First-principles data

formula & case & theory & remark & result \\
\hline
a-HfO$_2$ (6.7 OH/nm²) & reaction O-H* + Hf(OtBu)4 → O-Hf(OtBu)3* + tBuOH (Hf(OtBu)4 = tetrakis(tert-butoxo)hafnium) at a full inhibitor layer of aniline (bound by aniline + OH* → C6H6N* + H2O; 4.2 per nm²), 1.19 nm² cell & r²SCAN+rVV10 & a surface atom is drawn up, over an unknown barrier; an unconfirmed saddle; one patch of a glass that a learned potential made & partial charge of the reacting H atom at the transition state from Bader analysis 0.64 e; partial charge of the reacting Hf atom at the transition state from Bader analysis 2.66 e \\
the aqueous equilibrium [Fe(H2O)6]³⁺ + H2P2O7²⁻ ⇌ [Fe(H2P2O7)(H2O)4]⁺ + 2 H2O & ligand, in any protonation state: pyrophosphate & LC-ωPBE-D3(BJ)/SMD//B3LYP-D4 with no outer waters & the same calculation in ωB97M-V/SMD missed its lab check; the method's mean absolute error on like measurements is 8.8 log units & log10 of the complex formation constant at 25 °C 24.4 \\